DFT results

formula & system & method & quadrupole coupling eQVzz/h of ²⁷Al [MHz] & net spin on the atom (in its Voronoi cell) [electrons] \\
\hline
AlN & (Y_Al + Zn_Al) complex, charge +1, spin 1, about C1 symmetry, nucleus: Al with 4 N at 1.87 to 1.91 Å, 4.61 Å from the atom with the most spin & PBEsol on HSE06 geometries & 4.17 & 0.000 \\